BHBr_ads on molybdenum (110) by optB88-vdW//rev-vdW-DF2 (remark: the same calculation in rev-vdW-DF2 missed its lab check) => formation energy relative to BH3(g), HBr(g) and H2(g) -2.98 eV
self-trapped holes (a peroxide at charge +2) in amorphous InGaZnO4 (cooled at 3 K/ps), on atoms within a few Å of an O site at the top of the valence band, originally bonded to Ga at 1.82 Å, Zn at 1.89 Å, Zn at 1.90 Å, Fermi level at the conduction band minimum, against the perfect film by HISS (remark: a learned potential made the glass; not checked against measurements, and a related check on crystals missed; a single hole may be bound too weakly; one site in one model; includes a lasting rearrangement of the glass) => defect formation energy, q = +1 2.24 eV
CH3C(C)CH2_ads on ruthenium (0001) by rev-vdW-DF2 (remark: this method missed its lab check) => E_f (vs. CH4(g), H2(g)) 2.52 eV
CH3CH2CHC_ads on rhodium (211) by rev-vdW-DF2 (remark: this method missed its lab check) => E_f (vs. CH4(g), H2(g)) 2.44 eV